{"compound": "InGaZnO4 in the amorphous phase", "system": "In atom (neighbours O at 2.14, 2.15, 2.16, 2.17, 2.23 and 2.35 Å; nearest metal In at 2.96 Å; 5.13 Å from the defect) at an O vacancy (charge +1; the missing O was bonded to 1 In, 1 Ga and 2 Zn; nearest metals Ga at 1.9 Å, Zn at 2.2 Å, Zn at 2.3 Å, In at 2.5 Å and Zn at 3.3 Å)", "method": "LAK on r2SCAN geometries", "remark": "not checked against measurements; a learned potential made the glass; it may ionize in a larger cell; the isotropic part lacks core polarization; this form is never the stable one in HSE06", "¹¹⁵In Fermi contact hyperfine coupling [MHz]": 127, "¹¹⁵In hyperfine coupling tensor principal component (smallest in magnitude) [MHz]": 124, "second-strongest principal hyperfine coupling to the indium-115 nucleus [MHz]": 124, "principal ¹¹⁵In hyperfine coupling constant of greatest magnitude [MHz]": 132}